Simulation summary

* dissociation of adsorbed HCl into adsorbed Cl and H on Al-terminated NiAl(100): harmonic transition-state theory on r2SCAN+rVV10//rev-vdW-DF2 (remark: the same calculation in rev-vdW-DF2 missed its lab check on barriers; probably too high; no saddle, as the path falls straight to the products; a reactant or product has no intact minimum) common logarithm of the rate constant of the back reaction in s⁻¹ per site, at 300 °C and unit coverages -5.1